When an ordered monolayer of the carboxylic acid C19H38O2 (R-COOH → RCOO* + ½ H2, R = octadecyl) on bare Cu(100) (3.94 molecules per nm², 1 per cell) is calculated with r2SCAN+rVV10 on rev-vdW-DF2 geometries (remark: this kind of calculation missed its lab check; such changes were mostly too negative), the change in work function on coating is -0.90 eV.

When an ordered monolayer of the sulfonic acid C8H18O3S (R-SO3H → RSO3* + ½ H2, R = octyl) on bare W(110) (4.04 molecules per nm², 2 per cell) is calculated with rev-vdW-DF2 (remark: this kind of calculation missed its lab check; such changes were mostly too negative), the change in work function on coating is -3.29 eV.

When an ordered monolayer of the alkyne C6H10 (R-C≡CH → RCC* + ½ H2, R = butyl) on unmodified ruthenium (0001) (5.29 × 10¹⁴ molecules/cm², 1 per cell) is calculated with optB88-vdW on rev-vdW-DF2 geometries (remark: this kind of calculation missed its lab check; such changes were mostly too negative; noisy by about 0.05 eV), the change in work function on coating is -1.50 eV.

We ran rev-vdW-DF2 on an ordered monolayer of the thiol C11H24OS (R-SH → RS* + H*, R = 11-hydroxyundecyl, H* on a surface anion) on bare (0001) surface of α-Al₂O₃ (5.11 × 10¹⁴ molecules/cm², 1 per cell) (remark: this kind of calculation missed its lab check; such changes were mostly too negative) and found that its change in work function on coating (the step in the vacuum level, with no band bending) is 0.88 eV.

When an ordered monolayer of the phosphonic acid C12H11O3P (R-PO(OH)2 → RPO3H* + H*, R = biphenyl-4-yl, H* on a surface anion) on bare monoclinic HfO2(001) (3.79 molecules per nm², 2 per cell) is calculated with optB88-vdW on rev-vdW-DF2 geometries (remark: this kind of calculation missed its lab check; such changes were mostly too negative; includes a rearrangement of the surface), the change in work function on coating (the step in the vacuum level, with no band bending) is -1.90 eV.

We ran optB88-vdW on rev-vdW-DF2 geometries on an ordered monolayer of the alkyne C10H18 (Si-H* + R-C≡CH → Si-CH=CHR*, R = octyl) on (111)-oriented silicon passivated with one hydrogen atom on each topmost atom (3.13 × 10¹⁴ molecules/cm², 2 per cell) (remark: this kind of calculation missed its lab check; such changes were mostly too negative) and found that its change in work function on coating (the step in the vacuum level, with no band bending) is -0.91 eV.

When an ordered monolayer of the carboxylic acid C3H6O2 (R-COOH → RCOO* + ½ H2, R = ethyl) on unmodified molybdenum (110) (4.09 × 10¹⁴ molecules/cm², 2 per cell) is calculated with optB88-vdW on rev-vdW-DF2 geometries (remark: this kind of calculation missed its lab check; such changes were mostly too negative; noisy by about 0.05 eV; a carboxylate has bent over, and binds through its carbon too), the change in work function on coating is -0.83 eV.